We ran r2SCAN+U on RbVI3 (P63/mmc) and found that its maximum on-site magnetic moment is 2.68 μ_B, its J_s is 0.00 T and its E(lowest non-FM order) − E(FM) is -53 meV per magnetic atom. Experimentally, it has an ordered moment of 1.4 μB (for V, extrapolated to 0 K).
We ran r2SCAN+rVV10 on CsVCl3 (P63/mmc) and found that its maximum on-site magnetic moment is 2.37 μ_B, its J_s is 0.00 T and its E(lowest non-FM order) − E(FM) is -163 meV per magnetic atom. As measured, CsVCl3 (P63/mmc) has an ordered moment of 1.97 μB (CsNiCl3 type, for V).
When NiMnSbO6 (P42nm) is calculated with r2SCAN, the maximum on-site magnetic moment is 2.60 μ_B, the J_s is 0.51 T, the absolute value of the spin polarization at E_F is 100 % and the E(lowest non-FM order) − E(FM) is 4.4 meV per magnetic atom.
We ran r2SCAN on MnPO4 (Cmcm) and found that its maximum on-site magnetic moment is 3.24 μ_B, its J_s is 0.72 T, its absolute value of the spin polarization at E_F is 100 % and its E(lowest non-FM order) − E(FM) is 5 meV per magnetic atom.